Simulation summary

Within r²SCAN, CuAu3Ga (P-1) is found to have a cell volume per atom of 15.9 Å^3/atom. monoclinic Ba$_{3}$SrCa$_{2}$S$_{6}$ (C2/m, no. 12) was studied in r2SCAN+rVV10, where its bulk modulus B equals 52 GPa. Within r²SCAN, cubic NbRhSb (F$\bar{4}$3m, no. 216) is found to have a Nb 4d partial density of states at the Fermi level per eV per Nb atom of 1.26, a Rh 4d partial density of states at the Fermi level per eV per Rh atom of 0.44, a Sb 5s partial density of states at the Fermi level per eV per Sb atom of 0.019 and a Sb 5p partial density of states at the Fermi level per eV per Sb atom of 0.13. Within r2SCAN+U, monoclinic Cu$_{2}$CoF$_{6}$ (C2/m, no. 12) is found to have a modulus of the cobalt nuclear quadrupole coupling e²Qq/h of 82.2 MHz and a highest-frequency Co NQR line of 17.6 MHz.